First-principles data

Compound, Symmetry, Case, Theory, Average transverse strain [%]
InGaB2N4, I-42m, +0.8% uniaxial strain along [001], r²SCAN, -0.247
GaInTe, "P3m1, trigonal", uniaxial [0001] strain of +1%, r²SCAN, -0.428